Relaxed structures from a DFT study of interstitial N near the interface of amorphous SiO2 on amorphous InGaZnO4

They can include metastable forms and reference structures, such as a clean host or a free molecule. Learned potentials proposed many of the starting structures, and made any amorphous part.

A periodic cell (Ga40In40NO300Si70Zn40, charge +2, net moment 1 μB), relaxed in HSE06:
491
Lattice="11 11 0 -11 11 0 0 0 26.3236" pbc="T T T"
Si -1.732 9.92 0.086
Si 9.394 10.104 0.083
O -3.415 9.882 0.175
O 7.713 9.998 0.175
O 1.584 7.725 0.336
O 6.774 12.919 0.342
O 9.851 11.578 0.392
O -4.155 12.855 0.38
O -1.236 11.355 0.481
O -6.196 14.697 0.48
O 1.586 18.514 0.535
Zn -2.012 13.048 0.571
Zn 8.836 13.12 0.612
O 4.666 14.703 0.561
Zn 0.492 16.796 0.585
O 2.176 2.636 0.746
O 2.319 10.554 0.703
Ga -4.711 11.15 0.711
Ga 6.364 11.186 0.712
O 2.174 13.522 0.714
O -8.862 10.566 0.818
In -5.665 5.745 0.877
In 5.535 5.814 0.885
O -1.413 17.063 0.95
O -4.224 7.257 1.047
N -0.204 5.551 1.143
O 6.75 7.472 1.1
O -1.108 8.775 1.112
O -1.555 5.644 1.162
O -0.943 20.066 1.168
Zn 3.527 3.577 1.919
In -2.293 18.596 1.904
Ga 0.897 19.726 1.943
Ga 0.69 8.532 1.991
Zn 2.964 14.825 2.014
O 0.318 4.836 2.097
In -2.446 7.443 2.1
In 1.878 11.931 2.136
In -9.195 12.066 2.207
O -1.946 14.16 2.155
O 1.045 15.719 2.213
O -2.199 3.071 2.284
O -4.975 10.781 2.469
O 6.183 10.915 2.485
O 4.396 5.327 2.585
O 4.279 16.394 2.657
Zn -6.437 9.425 2.765
O -8.356 8.494 2.857
Ga -0.32 14.577 2.855
O 2.261 8.158 2.954
Ga -0.666 3.512 3.077
O 0.661 10.189 3.054
O -10.291 10.303 3.136
O -0.096 18.486 3.105
O -0.44 7.358 3.171
Zn 5.019 9.452 3.155
O 0.413 12.946 3.234
O -5.072 13.821 3.177
O 5.867 13.842 3.233
O 3.497 10.717 3.254
O 0.347 2.048 3.369
O -7.532 10.959 3.358
O 3.082 13.404 3.438
Zn -3.181 13.464 3.424
O -7.954 13.514 3.451
Zn 3.51 6.838 3.616
Zn 7.664 13.382 3.63
O 8.139 8.541 3.678
Zn 3.592 17.997 3.721
O -2.971 8.563 3.762
Ga -5.403 15.518 3.83
Ga 5.512 15.536 3.809
Zn -3.664 10.334 3.894
O -3.924 16.575 3.899
Zn 0.749 16.893 3.917
O -4.011 5.636 3.989
Zn 7.443 10.299 3.996
In 4.899 12.159 3.961
Ga 2.182 9.695 4.061
In -6.004 12.189 4.057
O 5.035 7.912 4.245
Ga -8.803 9.887 4.185
Zn 0.508 5.968 4.28
O -5.938 8.199 4.253
O -2.473 11.833 4.267
O 8.508 11.819 4.451
O -0.652 15.483 4.495
In -0.365 11.622 4.64
In -0.372 0.6 4.73
O -0.808 4.482 4.652
In -1.087 19.157 4.825
O 2.321 5.973 4.867
Zn 6.812 7.338 4.886
In -1.214 8.267 4.911
O 2.38 17.139 4.928
Zn -4.269 7.409 4.953
O 5.792 10.534 5.024
Ga -8.471 13.213 5.216
Ga 2.551 13.175 5.213
O -4.939 10.856 5.282
O 1.738 11.535 5.355
O -9.273 11.563 5.416
In -2.581 15.91 5.394
O -6.249 15.595 5.457
O 4.737 15.586 5.475
In -2.762 4.957 5.586
O 7.247 14.112 5.626
O -3.743 14.156 5.569
O -8.377 9.018 5.719
O 2.646 8.984 5.689
O -0.371 9.857 5.77
O -2.442 17.93 5.848
O -0.377 20.8 5.755
O -6.767 12.913 5.924
O 4.287 12.878 5.911
O -2.46 6.971 5.955
Zn 4.836 9.111 6.046
Zn -6.056 9.302 5.987
O 0.152 7.024 6.092
O 0.162 17.986 6.113
O 1.866 14.563 6.235
O 1.841 3.551 6.311
Ga 3.12 4.982 6.27
O -0.88 12.856 6.307
Ga 3.12 15.995 6.277
O -0.825 1.841 6.411
In -3.056 12.294 6.387
Zn -0.122 14.653 6.357
Zn -0.151 3.655 6.492
Ga 1.856 18.537 6.53
Ga 1.843 7.571 6.57
In 8.066 12.362 6.557
Ga 5.569 14.453 6.749
Ga -5.389 14.52 6.756
O -4.821 7.947 6.968
O 6.181 7.908 6.974
In 1.944 10.498 7.225
O 8.16 10.442 7.283
In -9.031 10.479 7.287
O -2.83 10.469 7.33
O -1.555 15.771 7.292
O -1.569 4.8 7.371
O 2.954 6.393 7.418
O 2.966 17.378 7.449
Ga -1.012 17.614 7.531
O -4.389 4.878 7.619
Ga -1.023 6.647 7.553
O 4.178 10.112 7.628
O -6.799 10.15 7.6
O -4.892 12.826 7.615
O 6.128 12.761 7.646
Zn -0.976 20.796 7.62
Zn -0.978 9.864 7.656
Ga 4.48 11.918 7.661
Ga -6.523 11.967 7.673
O -4.412 15.893 7.674
Ga 7.48 8.846 7.876
Ga -3.505 8.855 7.886
O -7.018 14.914 7.906
O 3.991 14.883 7.917
O 2.714 12.28 8.094
O 1.543 8.631 8.171
O -8.294 12.274 8.164
O 1.55 19.609 8.178
O -1.799 8.158 8.295
O -1.83 19.113 8.263
Zn -5.326 6.613 8.401
Zn 5.703 6.594 8.422
Zn -0.643 12.676 8.366
O -2.53 13.218 8.434
Zn -0.607 1.651 8.501
Ga 2.385 3.036 8.458
O -10.716 10.953 8.498
O 0.309 11.002 8.484
O 8.5 13.242 8.52
Ga 2.386 14.017 8.477
Ga -3.053 15.019 8.618
Ga -3.085 4.028 8.684
O 0.552 14.273 8.728
O 0.544 3.283 8.759
O 0.353 6.176 8.783
O 0.342 17.167 8.799
In 2.285 6.97 9.412
Ga -4.244 12.491 9.422
In 2.269 17.972 9.41
O -6.668 7.633 9.503
O 4.335 7.626 9.5
Ga 6.685 12.489 9.489
O -4.171 9.163 9.585
O 6.826 9.198 9.577
Ga -0.243 4.707 9.678
In -6.274 9.616 9.747
O -6.014 11.72 9.686
O 4.938 11.717 9.715
Ga -0.23 15.682 9.673
In 4.713 9.605 9.765
Zn -6.194 15.075 9.847
O -4.395 14.308 9.933
O 6.567 14.319 9.939
Zn 4.773 15.089 9.862
O -2.063 15.887 9.928
O -2.073 4.894 9.973
Zn 0.905 9.658 10.03
Zn 0.889 20.646 10.041
O -7.904 14.013 10.252
O 3.079 14.001 10.265
O -4.709 6.144 10.421
O -4.701 17.152 10.432
O 3.488 5.551 10.57
O 3.477 16.551 10.575
O -8.168 10.123 10.758
O 2.822 10.121 10.78
O -3.356 11.722 10.822
In -2.676 9.694 10.921
In 8.312 9.705 10.929
O -0.718 10.353 10.876
O 10.269 10.363 10.891
O 7.619 11.735 10.853
In -7.868 12.121 11.024
O 1.375 7.986 11.09
In 3.122 12.117 11.063
O 1.373 18.991 11.103
Ga -3.068 16.834 11.228
O 0.527 4.979 11.33
Ga -3.085 5.85 11.252
Ga -6.23 6.731 11.318
Ga 4.777 6.724 11.327
O 0.52 15.966 11.334
O -1.239 13.493 11.446
O -1.237 2.491 11.457
Zn 2.358 4.281 11.529
Zn 2.346 15.28 11.543
O -2.03 7.28 11.688
O -2.028 18.273 11.682
In -3.263 13.632 11.835
Ga -0.421 0.887 11.918
Ga -0.425 11.888 11.893
In 7.747 13.635 11.877
O 1.276 1.587 12.011
O -6.25 8.492 12.048
O 4.754 8.495 12.046
O 1.269 12.59 12.03
O -5.282 13.49 12.348
In 0.129 6.91 12.367
O 5.714 13.49 12.354
In 0.123 17.904 12.367
Zn -0.427 3.835 12.624
O -3.417 4.626 12.586
Zn -0.451 14.83 12.627
O -3.403 15.618 12.57
In -8.302 8.907 12.749
In 2.697 8.908 12.751
O -3.427 9.49 12.834
O 7.573 9.493 12.844
O 4.578 5.71 13.066
O -7.389 12.131 13.079
O 3.605 12.14 13.111
O 4.57 16.714 13.067
O 2.203 6.858 13.384
O 2.195 17.857 13.391
O 2.467 4.173 13.457
Ga -5.241 9.19 13.528
Ga 5.758 9.194 13.53
O -1.073 11.033 13.455
O 9.925 11.032 13.474
Si -5.876 12.536 13.545
O 2.467 15.171 13.471
Zn -2.491 18.896 13.545
Zn -2.484 7.907 13.552
Si 5.124 12.542 13.559
O -0.749 5.493 13.661
O -0.591 8.379 13.722
O -5.07 11.13 13.671
O 5.934 11.136 13.681
O -0.772 16.491 13.652
O -0.598 19.375 13.724
O -9.631 10.119 13.76
O 1.372 10.122 13.763
Zn -3.093 11.186 13.837
Si 3.133 5.622 13.894
Zn 7.908 11.181 13.877
In -5.027 15.224 13.9
In 5.954 15.238 13.91
Si 3.128 16.625 13.902
In 1.926 2.072 14.013
O -2.767 13.092 14.025
In 1.907 13.076 14.037
O 8.245 13.097 14.038
O -0.125 2.684 14.149
Si -0.154 9.867 14.176
O -0.141 13.689 14.161
Si -0.154 20.859 14.183
O -4.336 7.752 14.399
O 6.658 7.761 14.406
O -6.902 9.2 14.514
O 4.092 9.216 14.509
O -5.871 13.544 14.777
O 5.138 13.551 14.79
Si -1.506 2.553 14.995
Si -1.528 13.547 14.995
Si -1.218 5.461 15.207
Si -1.239 16.449 15.198
O -2.328 6.645 15.415
O -2.339 17.642 15.418
O -4.623 5.307 15.537
O 3.443 5.636 15.478
O -1.908 15.024 15.55
O -4.637 16.309 15.525
O 3.453 16.64 15.482
O -1.87 4.029 15.561
Si -3.974 6.732 15.624
Si -3.985 17.733 15.625
O -0.607 10.019 15.741
O -0.601 21.011 15.75
O -8.87 13.008 15.979
O 2.087 13.001 16.007
O 0.057 5.723 16.144
Si -6.918 9.677 16.079
Si 4.072 9.687 16.076
O 0.049 16.685 16.122
O -1.235 1.549 16.225
O -1.263 12.545 16.229
O -5.593 10.578 16.279
O 5.403 10.581 16.279
O 7.921 10.8 16.422
O -8.224 10.509 16.492
O 2.764 10.511 16.499
O -3.085 10.771 16.452
Si -1.479 11.007 16.67
Si 9.531 11.015 16.666
Si 3.619 5.114 17.005
O -4.316 7.413 17.041
O 6.67 7.404 17.047
Si 3.614 16.123 17.015
O -6.753 8.446 17.095
O 4.237 8.448 17.079
Si -8.501 11.986 17.133
O -6.581 14.736 17.068
O 4.386 14.729 17.075
Si -4.469 11.177 17.245
Si 6.535 11.191 17.227
Si 2.473 11.979 17.158
O -4.67 12.773 17.403
O 6.314 12.782 17.395
O 2.119 4.948 17.616
Si 0.622 5.55 17.632
O 2.113 15.998 17.622
Si 0.59 16.528 17.62
Si -5.707 7.492 17.866
Si 5.276 7.501 17.866
Si -6.019 13.519 17.935
Si 4.96 13.515 17.939
O 4.471 6.113 17.958
O -7.19 12.409 18.004
O 3.795 12.399 18.011
O 4.497 17.101 17.959
O -1.086 10.77 18.207
O 9.915 10.794 18.208
O -9.701 11.88 18.204
O 1.287 11.87 18.25
O 0.655 7.037 18.277
O 0.534 18.013 18.267
O -0.374 4.616 18.508
O -0.369 15.537 18.47
O -4.505 10.517 18.721
O 6.538 10.524 18.699
Si -0.045 0.722 19.045
Si -0.069 11.695 19.073
O -0.825 2.116 19.261
O -5.236 8.06 19.316
O 5.745 8.09 19.309
O -0.876 13.075 19.307
O -5.636 14.086 19.413
O 5.343 14.067 19.42
O 2.676 8.2 19.587
O 2.58 19.116 19.565
Si -0.649 3.626 19.748
Si 1.263 7.422 19.705
Si 1.124 18.415 19.698
Si -0.605 14.589 19.751
Si -5.111 9.585 19.884
Si 5.932 9.611 19.873
O -6.638 9.939 20.307
O 4.429 10.022 20.34
O 3.139 15.131 20.393
O 3.103 3.868 20.483
O 1.542 6.069 20.531
O 0.256 8.382 20.525
O 0.256 11.018 20.496
O -10.695 11.078 20.474
O 0.155 19.454 20.464
O -1.961 4.079 20.608
O 1.289 17.078 20.577
O 0.704 14.542 20.686
Si -6.299 14.825 20.662
Si 4.69 14.831 20.661
O -1.824 15.15 20.683
O 0.589 3.657 20.777
O 5.162 5.373 20.83
Si -7.666 8.811 20.821
Si 3.401 8.899 20.859
O 5.351 16.294 20.914
Si 1.823 4.604 21.098
Si 1.788 15.641 21.082
O -4.254 9.745 21.235
O 6.821 9.753 21.205
Si 0.663 9.724 21.348
Si 0.633 20.752 21.315
O -6.961 7.615 21.677
O 4.12 7.727 21.742
O -8.798 9.576 21.684
O 2.242 9.642 21.707
Si -5.965 6.402 22.042
Si 5.067 6.452 22.02
O 4.834 13.928 22
O -5.958 14.034 22.028
Si -2.302 3.892 22.168
O 6.576 6.904 22.308
Si -2.103 14.974 22.26
O -4.523 7.027 22.377
O 7.404 13.989 22.417
O -3.37 14.016 22.486
O 2.002 4.799 22.698
Si 6.804 10.326 22.734
O 1.967 15.783 22.676
O -0.132 20.838 22.713
O -2.034 7.973 22.757
O -0.105 9.754 22.756
Si -4.206 10.338 22.752
O -4.849 11.82 22.818
O 6.048 11.755 22.832
O -2.046 19.04 22.84
O -1.028 3.247 22.937
O -2.568 5.338 22.914
Si -4.795 13.413 22.945
Si 6.009 13.352 22.936
O -0.781 14.424 23
O -2.393 16.402 23.035
Si -3.13 6.859 23.113
O -2.617 10.541 23.061
O 8.369 10.61 23.09
Si -3.097 17.879 23.188
O 4.462 5.665 23.345
O 4.416 16.608 23.34
Si -1.531 9.404 23.371
Si 9.477 9.482 23.397
O 6.188 9.274 23.766
O -4.872 9.373 23.841
Si 3.033 5.133 23.87
Si 2.946 16.146 23.887
Si -0.491 3.49 24.433
O 5.734 13.819 24.467
O -5.09 13.856 24.478
Si -0.353 14.439 24.562
O -0.356 5.131 24.678
O 2.43 6.443 24.725
O -3.363 6.926 24.738
O 2.408 17.454 24.697
O 0.791 2.596 24.785
O 3.036 3.829 24.834
O 0.826 13.364 24.789
O 2.981 14.822 24.827
O -3.398 17.907 24.79
O 3.039 9.211 24.957
O -1.343 9.286 24.97
O 3.154 12.065 25.047
O -1.249 20.428 24.982
O -8.167 9.171 25.11
O -8.035 12.038 25.12
O -0.035 15.936 25.152
Si 2.278 2.497 25.444
O -1.755 3.242 25.429
Si 2.323 13.439 25.419
O -1.755 14.146 25.352
In -2.404 5.245 25.501
In -4.774 8.404 25.603
In 6.297 8.498 25.616
In -2.205 16.281 25.581
Si 2.907 7.765 25.672
Si 2.77 18.656 25.717
Zn 0.704 6.219 25.784
Si 3.336 10.612 25.8
Si -7.839 10.584 25.893
Si -4.876 14.176 26.034
Si 5.933 14.178 26.023
O -4.184 4.556 26.181
O -6.662 7.345 26.21
O 4.392 7.328 26.185
O 4.934 10.389 26.21
O -6.242 10.403 26.317
O -4.012 15.547 26.278

A periodic cell (Ga40In40NO300Si70Zn40, charge +1, net moment 2 μB), relaxed in HSE06:
491
Lattice="11 11 0 -11 11 0 0 0 26.3236" pbc="T T T"
Zn 0.269 6.167 0.083
Si -1.673 10.039 0.085
Si 9.339 10.112 0.094
O -3.367 9.931 0.169
O 7.654 10.001 0.183
O -1.217 11.512 0.361
O 9.778 11.586 0.423
O -4.212 12.881 0.386
O 6.702 12.906 0.406
O 1.538 7.579 0.476
O -6.237 14.753 0.495
O 1.545 18.505 0.497
Zn -2.073 13.139 0.566
Zn 8.796 13.152 0.588
O 4.612 14.736 0.567
Zn 0.46 16.794 0.579
O 2.249 2.515 0.735
Ga -4.699 11.149 0.698
Ga 6.293 11.165 0.738
O 2.144 13.519 0.709
O -1.535 6.17 0.784
O -8.85 10.483 0.803
O 2.243 10.502 0.806
In -5.672 5.796 0.88
In 5.497 5.825 0.897
O -1.442 17.065 0.953
O -4.424 7.458 1.092
O 6.711 7.49 1.103
O -1.012 9.023 1.196
O -0.973 20.072 1.161
N 0.664 4.662 1.776
In -2.466 7.613 1.828
Zn 3.483 3.632 1.939
In -2.322 18.605 1.887
Ga 0.922 19.721 1.91
Ga 0.901 8.643 1.996
Zn 2.975 14.86 1.987
O -2.132 3.21 2.211
O 1.766 4.975 2.226
In -9.126 12.014 2.194
In 1.911 12 2.185
O -1.941 14.21 2.166
O 1.045 15.733 2.197
O -4.948 10.782 2.458
O 6.043 10.767 2.49
O 4.481 5.392 2.668
Zn -6.38 9.379 2.728
O 4.299 16.405 2.665
O -8.31 8.458 2.835
Zn 4.623 9.359 2.775
Ga -0.541 3.534 2.946
O 2.698 8.42 2.864
Ga -0.308 14.597 2.865
O -0.057 7.405 3.139
O 0.743 10.212 3.124
O -10.253 10.274 3.12
O -0.053 18.488 3.088
O -5.025 13.828 3.189
O 5.914 13.819 3.197
O 0.39 2.027 3.298
O -7.484 10.915 3.343
O 0.411 12.967 3.267
O 3.506 10.904 3.365
O -7.88 13.471 3.443
Zn -3.147 13.47 3.435
O 3.086 13.509 3.449
Zn 7.751 13.442 3.549
O -2.88 8.54 3.629
Zn 3.664 6.926 3.718
O 8.178 8.544 3.666
Zn 3.643 17.991 3.743
Ga 5.519 15.504 3.794
Zn -3.604 10.305 3.85
Zn 7.4 10.28 3.874
Ga -5.348 15.516 3.851
O -3.898 16.615 3.943
Zn 0.791 16.905 3.905
O -4.009 5.593 3.964
In -5.968 12.175 4.033
In 5.008 12.17 4.04
Ga -8.762 9.847 4.154
Ga 2.233 9.831 4.17
O -2.454 11.835 4.246
Zn 0.659 5.99 4.319
O -5.879 8.204 4.264
O 5.138 8.169 4.283
O 8.551 11.813 4.27
O -0.674 4.523 4.516
O -0.621 15.502 4.508
In -0.361 0.607 4.671
In -0.364 11.629 4.657
In -1.108 8.219 4.757
In -1.045 19.167 4.799
Zn -4.184 7.39 4.864
Zn 6.858 7.394 4.878
O 2.411 17.134 4.938
O 2.451 6.13 4.976
Ga -8.433 13.205 5.198
Ga 2.556 13.196 5.195
O -4.849 10.864 5.267
O 6.142 10.858 5.278
O -9.265 11.568 5.389
O 1.727 11.557 5.403
In -2.547 15.936 5.405
In -2.668 4.938 5.465
O -6.214 15.581 5.474
O 4.744 15.563 5.463
O 7.282 14.121 5.579
O -3.705 14.174 5.584
O -8.368 9.016 5.709
O 2.643 9.022 5.731
O -0.462 9.849 5.721
O -0.414 20.83 5.742
O -2.393 6.96 5.824
O -6.738 12.88 5.909
O 4.255 12.877 5.926
O -2.393 17.958 5.863
Zn -5.965 9.302 5.983
Zn 5.044 9.287 6.001
O 0.211 7.036 6.09
O 0.195 18.007 6.11
O 1.863 3.579 6.234
O -0.893 1.847 6.324
Ga 3.177 4.975 6.324
O -0.891 12.863 6.313
O 1.875 14.558 6.275
Ga 3.142 15.985 6.29
Zn -0.125 3.624 6.427
In 7.935 12.236 6.391
In -3.062 12.269 6.366
Zn -0.113 14.652 6.366
Ga 1.893 18.533 6.528
Ga 1.924 7.549 6.569
Ga 5.611 14.491 6.748
Ga -5.341 14.523 6.76
O -4.764 7.943 6.959
O 6.237 7.945 6.986
O -1.535 4.795 7.284
In -9.009 10.485 7.252
In 1.998 10.493 7.27
O -1.535 15.784 7.304
O -2.83 10.517 7.441
O 3.005 6.377 7.486
Ga -0.986 6.638 7.502
O 8.192 10.493 7.453
O 3.003 17.384 7.451
Ga -0.982 17.63 7.52
O -4.379 4.893 7.626
Zn -0.966 9.842 7.606
O -6.758 10.149 7.572
O 4.241 10.139 7.593
O -4.87 12.835 7.607
O 6.129 12.819 7.622
Zn -0.945 20.808 7.62
Ga -6.499 11.969 7.657
Ga 4.502 11.954 7.679
O -4.406 15.907 7.697
Ga 7.533 8.843 7.919
Ga -3.478 8.859 7.895
O -7.015 14.887 7.905
O 4.003 14.891 7.918
O -8.268 12.268 8.149
O -1.782 8.133 8.245
O 1.584 8.623 8.192
O 2.738 12.266 8.178
O 1.585 19.622 8.18
O -1.776 19.121 8.288
Zn -0.652 1.635 8.38
Zn -5.299 6.62 8.39
Zn 5.703 6.628 8.418
Zn -0.642 12.66 8.36
O -2.518 13.232 8.449
Ga 2.393 3.016 8.482
O -10.681 10.979 8.467
O 0.312 10.984 8.458
O 8.482 13.225 8.456
Ga 2.395 14.024 8.469
Ga -3.06 4.014 8.631
Ga -3.037 15.03 8.627
O 0.551 3.267 8.715
O 0.559 14.259 8.742
O 0.365 6.168 8.769
O 0.374 17.161 8.788
In 2.292 6.97 9.431
Ga -4.205 12.489 9.408
Ga 6.786 12.482 9.427
In 2.293 17.974 9.408
O -6.644 7.638 9.5
O 4.35 7.639 9.524
O -4.153 9.13 9.6
O 6.849 9.133 9.619
Ga -0.222 4.692 9.654
In -6.253 9.62 9.724
O -5.986 11.719 9.673
O 5.012 11.714 9.695
Ga -0.216 15.684 9.666
In 4.751 9.616 9.751
Zn -6.175 15.089 9.848
O -2.055 4.895 9.919
O -4.384 14.305 9.937
O 6.609 14.307 9.931
Zn 4.812 15.083 9.853
O -2.049 15.897 9.938
Zn 0.913 9.652 10.012
Zn 0.921 20.65 10.011
O -7.889 14.009 10.261
O 3.107 14.015 10.263
O -4.703 6.127 10.417
O -4.701 17.136 10.443
O 3.499 5.55 10.582
O 3.492 16.559 10.573
O -8.142 10.124 10.753
O 2.847 10.123 10.761
O -3.349 11.725 10.834
O 7.659 11.722 10.842
In -2.665 9.704 10.917
In 8.345 9.689 10.933
O -0.706 10.355 10.863
O 10.3 10.353 10.868
In -7.843 12.117 11.031
In 3.14 12.121 11.026
O 1.381 7.994 11.1
O 1.39 18.995 11.1
Ga -3.067 5.833 11.219
Ga -3.063 16.839 11.232
O 0.534 4.97 11.315
Ga -6.215 6.732 11.314
Ga 4.785 6.731 11.335
O 0.532 15.971 11.331
O -1.227 2.499 11.443
O -1.235 13.499 11.446
Zn 2.366 4.279 11.536
Zn 2.364 15.287 11.536
O -2.018 7.26 11.68
O -2.022 18.278 11.685
In -3.261 13.643 11.83
In 7.749 13.635 11.841
Ga -0.409 0.891 11.878
Ga -0.416 11.894 11.875
O 1.289 1.586 12.004
O 1.281 12.585 12.009
O -6.244 8.484 12.059
O 4.755 8.491 12.067
In 0.131 6.904 12.36
O -5.28 13.495 12.355
O 5.726 13.495 12.354
In 0.134 17.907 12.358
Zn -0.428 3.834 12.618
O -3.395 4.622 12.569
Zn -0.439 14.836 12.621
O -3.398 15.624 12.578
In -8.296 8.905 12.743
In 2.7 8.912 12.747
O -3.423 9.483 12.827
O 7.578 9.487 12.844
O 4.577 5.71 13.081
O -7.382 12.133 13.09
O 3.613 12.139 13.085
O 4.58 16.708 13.068
O 2.201 6.855 13.384
O -1.069 11.035 13.435
O 9.936 11.036 13.44
O 2.204 17.854 13.389
O 2.467 4.17 13.463
Zn -2.487 7.894 13.538
Ga -5.239 9.191 13.531
Ga 5.758 9.197 13.541
O 2.471 15.169 13.464
Si -5.869 12.538 13.553
Si 5.126 12.542 13.55
O -0.765 16.497 13.649
Zn -2.486 18.896 13.553
O -0.738 5.488 13.66
O -0.595 8.378 13.707
O -5.061 11.13 13.668
O 5.934 11.135 13.677
O -0.591 19.378 13.712
O -9.624 10.121 13.759
O 1.37 10.122 13.764
Zn -3.085 11.189 13.807
Zn 7.914 11.188 13.822
Si 3.128 5.621 13.902
In -5.026 15.226 13.902
In 5.971 15.23 13.895
Si 3.136 16.62 13.898
In 1.919 2.064 14.012
O -2.761 13.094 14.018
In 1.917 13.069 14.016
O 8.241 13.094 14.019
O -0.129 2.683 14.148
Si -0.159 9.866 14.162
O -0.132 13.688 14.151
Si -0.153 20.866 14.164
O -4.334 7.763 14.41
O 6.66 7.767 14.419
O -6.906 9.215 14.517
O 4.085 9.217 14.518
O -5.856 13.543 14.787
O 5.131 13.552 14.782
Si -1.515 2.546 14.983
Si -1.52 13.547 14.984
Si -1.224 5.45 15.201
Si -1.235 16.452 15.193
O -2.33 6.64 15.408
O -2.338 17.642 15.418
O -1.889 4.023 15.544
O -4.625 5.306 15.524
O 3.424 5.641 15.488
O -1.896 15.024 15.543
O -4.636 16.309 15.53
O 3.449 16.636 15.482
Si -3.975 6.731 15.624
Si -3.985 17.733 15.633
O -0.631 10.014 15.722
O -0.619 21.016 15.726
O -8.884 12.999 15.98
O 2.098 12.993 15.987
Si -6.927 9.69 16.082
Si 4.063 9.685 16.085
O 0.05 16.697 16.121
O -1.257 1.544 16.217
O 0.043 5.696 16.151
O -1.26 12.543 16.217
O -5.611 10.605 16.278
O 5.389 10.584 16.282
O 7.906 10.783 16.443
O -8.239 10.507 16.512
O 2.752 10.504 16.516
O -3.099 10.787 16.456
Si -1.49 11.008 16.658
Si 9.515 11.008 16.657
Si 3.597 5.117 17.016
O -4.317 7.397 17.049
Si 3.609 16.122 17.014
O 6.667 7.396 17.059
O 4.234 8.447 17.089
O -6.745 8.457 17.09
Si -8.52 11.988 17.146
O -6.609 14.737 17.067
O 4.393 14.736 17.084
Si -4.483 11.194 17.245
Si 6.521 11.185 17.237
Si 2.469 11.983 17.153
O -4.687 12.788 17.415
O 6.311 12.779 17.395
O 2.1 4.955 17.633
Si 0.59 5.527 17.646
O 2.106 15.984 17.619
Si 0.588 16.529 17.619
Si -5.711 7.497 17.869
Si 5.27 7.495 17.875
Si -6.042 13.528 17.945
Si 4.96 13.513 17.942
O 4.462 6.109 17.964
O -7.209 12.414 18.015
O 3.788 12.405 18.009
O 4.479 17.113 17.958
O -1.085 10.765 18.19
O 9.913 10.775 18.192
O -9.724 11.903 18.218
O 1.274 11.898 18.238
O 0.591 7.013 18.29
O 0.549 18.013 18.272
O -0.401 4.575 18.509
O -0.39 15.549 18.461
O -4.519 10.526 18.716
O 6.497 10.525 18.712
Si -0.073 0.712 19.048
Si -0.084 11.706 19.056
O -0.887 2.088 19.28
O -5.244 8.073 19.317
O 5.734 8.083 19.32
O -0.912 13.079 19.275
O -5.662 14.103 19.418
O 5.354 14.054 19.425
O 2.619 8.151 19.6
O 2.584 19.139 19.572
Si 1.19 7.402 19.722
Si -0.647 14.591 19.732
Si 1.149 18.399 19.704
Si -0.669 3.598 19.764
Si -5.114 9.598 19.887
Si 5.886 9.608 19.884
O -6.637 9.956 20.324
O 4.37 9.992 20.324
O 3.11 14.996 20.395
O 3.09 3.932 20.478
O 0.193 8.397 20.511
O -10.731 11.04 20.465
O 0.239 11.035 20.481
O 1.36 17.043 20.543
O 0.166 19.405 20.499
O 1.422 6.051 20.563
O 0.605 3.582 20.743
O -1.94 4.094 20.666
O 0.655 14.534 20.672
Si -6.319 14.845 20.671
Si 4.681 14.814 20.659
O -1.869 15.148 20.661
Si -7.672 8.834 20.836
O 5.179 5.378 20.853
Si 3.347 8.87 20.86
O 5.248 16.319 20.862
Si 1.777 4.591 21.115
Si 1.782 15.587 21.064
O -4.242 9.776 21.227
O 6.755 9.771 21.226
Si 0.615 9.732 21.337
Si 0.615 20.732 21.325
O -6.979 7.641 21.701
O -8.812 9.597 21.69
O 2.193 9.63 21.698
O 4.062 7.709 21.752
Si -6.001 6.402 22.03
O -6.001 14.026 22.025
O 4.898 13.971 22.022
Si 5.004 6.435 22.058
Si -2.245 3.929 22.241
Si -2.146 14.991 22.243
O -4.532 6.984 22.317
O 6.496 6.934 22.372
O -3.415 14.039 22.483
O 7.469 14.009 22.503
O 1.93 4.761 22.71
O -0.157 9.779 22.736
O 1.948 15.731 22.657
O -0.156 20.819 22.72
O -2.09 7.994 22.821
Si -4.227 10.357 22.752
Si 6.773 10.353 22.75
O -4.872 11.836 22.829
O -2.098 19.056 22.838
O 6.049 11.795 22.861
O -0.937 3.342 22.983
O -2.538 5.373 22.989
Si -4.834 13.43 22.953
Si 6.051 13.392 22.982
O -0.817 14.448 22.978
O -2.436 16.426 22.998
O -2.651 10.557 23.112
O 8.347 10.623 23.072
Si -3.188 6.873 23.152
Si -3.143 17.892 23.192
O 4.374 5.625 23.345
O 4.382 16.594 23.323
Si -1.555 9.421 23.408
Si 9.442 9.491 23.398
O 6.145 9.324 23.799
O -4.928 9.373 23.798
Si 2.937 5.102 23.907
Si 2.921 16.1 23.87
Si -0.467 3.489 24.525
O 5.74 13.845 24.511
O -5.13 13.882 24.484
Si -0.402 14.454 24.545
O -3.524 6.92 24.747
O 2.344 17.399 24.668
O 2.998 3.744 24.802
O 2.367 6.378 24.766
O 0.766 13.37 24.785
O 2.961 14.758 24.793
O -3.421 17.919 24.798
O 0.742 2.479 24.86
O -0.221 5.057 24.915
O -1.304 9.325 24.997
O -1.303 20.45 24.985
O -8.182 9.127 25.059
O 2.887 9.128 25.059
O -8.039 11.96 25.082
O 3.037 11.979 25.089
O -0.073 15.944 25.146
O -1.824 14.186 25.309
Si 2.264 2.417 25.433
O -1.84 3.226 25.376
Si 2.264 13.404 25.415
In -2.423 5.267 25.522
In -4.864 8.457 25.585
In 6.235 8.488 25.62
In -2.241 16.3 25.581
Si 2.8 7.635 25.712
Si 2.724 18.612 25.671
Si -7.842 10.522 25.863
Si 3.224 10.534 25.858
Si -4.928 14.206 26.042
Si 5.902 14.197 26.077
O -6.728 7.295 26.15
O 4.329 7.307 26.219
O -4.195 4.554 26.274
O -6.23 10.348 26.301
O 4.831 10.336 26.276
O -4.041 15.56 26.292
